compound; system; functional; remark; result
dissociation of adsorbed CH3C(CH2)CHC(CH3)CH2O into adsorbed CH3C(CH)CHC(CH3)CH2O and H on Ru(10-11); -; rev-vdW-DF2; this method missed its lab check; forward activation barrier from the adsorbed reactant 0.41 eV
dissociation of adsorbed CH3Cl into adsorbed CH3 and Cl on Mo(110); -; r2SCAN+rVV10//rev-vdW-DF2; the same calculation in rev-vdW-DF2 missed its lab check; "forward activation barrier from the adsorbed reactant 0.16 eV; E_TS − E(gas-phase reactant) -0.65 eV"
surface reaction AlH2I* → AlHI* + H* on the Al-terminated γ-TiAl(110) surface; -; r2SCAN+rVV10//rev-vdW-DF2; "the same calculation in rev-vdW-DF2 missed its lab check; a bond is so stretched that an adsorbate may be little more than its pieces; the slab's lower magnetic state isn't used"; forward activation barrier from the adsorbed reactant 0.14 eV
reaction Rh(acac)(cod)* → Rh(cyclo[CH2CH2CHCHCH2CHCHCH])(acac)* + H* on Rh(111); acac: acetylacetonate, cod: 1,5-cyclooctadiene; rev-vdW-DF2; this method missed its lab check; "forward activation barrier from the adsorbed reactant 0.74 eV; E_TS − E(gas-phase reactant) -1.95 eV"
elementary step CH3C* + * → CH3* + C* on W(110); -; RPBE//rev-vdW-DF2; -; forward activation barrier from the adsorbed reactant 1.89 eV
the reaction SiClF* → SiF* + Cl* on Si-terminated Mo5Si3(110); -; optB88-vdW//rev-vdW-DF2; the same calculation in rev-vdW-DF2 missed its lab check; forward activation barrier from the adsorbed reactant 0.86 eV
Mo(NH2)Cl4* → Mo(NH2)Cl3* + Cl* on the Mo/N-terminated β-Mo2N(001) surface; -; rev-vdW-DF2; this method missed its lab check; forward activation barrier from the adsorbed reactant 0.27 eV
the reaction SiBr3CH3* → SiBr2CH3* + Br* on Si-terminated TiSi(210) (axes b < c < a); -; rev-vdW-DF2; this method missed its lab check; "forward activation barrier from the adsorbed reactant 0.18 eV; E_TS − E(gas-phase reactant) -0.60 eV"